DFT results

r2SCAN+rVV10 predicts that a surface Ta atom (bonded to 10 Ta, and to As of the adsorbate; 0.1 Å above the adsorbate-free surface's top heavy atom) beside reacted AsH3 (split into As (on Ta) and 3 × H (on Ta)) on clean (110) surface of tantalum (adsorbed at a surface density of 0.81 × 10¹⁴ per cm²) (remark: other products may be lower) has a shortest Ta-Ta bond distance of 2.82 Å, a longest Ta-Ta bond distance of 3.33 Å and a length of the Ta-As bond to the adsorbed species of 2.92 Å.